r²SCAN gives Zr-substituted Pca2₁ HfO₂, 25% of cation sites (zero stress, single Hf₂₄Zr₈O₆₄ SQS, single domain, axis 1 ∥ long axis, axis 3 ∥ P (fluorite reference)) (remark: not checked against measurements) a piezoelectric stress constant e33 of -1.32 C/m², a piezoelectric stress constant e31 of -1.84 C/m², a piezoelectric stress constant e32 of -1.55 C/m², a piezoelectric stress constant e15 of -0.29 C/m² and a piezoelectric stress constant e24 of 0.66 C/m².
HSE06 on r2SCAN geometries gives a Zn atom (bonded to 4 O; 3.96 Å from the defect) at an O vacancy holding two H (charge 0; as two H on metals; the missing O was bonded to 2 In and 1 Ga; nearest metals Ga at 1.7 Å, In at 2.0 Å, In at 2.4 Å, Ga at 3.3 Å and Zn at 3.8 Å) in underdense amorphous InGaZnO₄ of density 4.75 g/cm³ (remark: such values missed their lab check; a learned potential made the glass) a QCC C_Q for Zn-67 of -19.1 MHz.
optB88-vdW//r2SCAN+rVV10 gives (cyclopentadienyl)tris(dimethylamido)hafnium adsorbed on a full inhibitor layer of 1-hexyne (bound by BuCCH → C6H9* + ½ H2; 5.4 per nm²), less one molecule per cell, on clean tungsten (110) surface (supercell area of 1.48 nm²) (remark: not checked against measurements) an adsorption energy for molecular (undissociated) adsorption, negative if favorable of -0.82 eV.
HSE06 on r2SCAN geometries gives a Ga atom (neighbours O at 1.84, 1.84, 1.86 and 1.89 Å; nearest metal Ga at 3.04 Å; 4.73 Å from the defect) at an O vacancy (charge +1; the missing O was bonded to 2 Ga and 1 Zn; nearest metals Ga at 1.9 Å, Ga at 1.9 Å, Ga at 3.5 Å, Ga at 3.6 Å and Zn at 3.6 Å) in a-GaZnO (Ga:Zn = 1:1) (remark: not checked against measurements; a learned potential made the glass; the structure isn't a minimum in HSE06; this method's Ga and In couplings were 30 to 70% too small in two measured radicals; the isotropic part lacks core polarization; this form is never the stable one in HSE06) an a_iso for ⁶⁹Ga of 48.5 MHz, a smallest-magnitude principal value of the ⁶⁹Ga hyperfine tensor of 45.1 MHz, a ⁶⁹Ga hyperfine tensor eigenvalue of second-largest magnitude of 45.2 MHz and a largest-magnitude principal value of the ⁶⁹Ga hyperfine tensor of 55.3 MHz.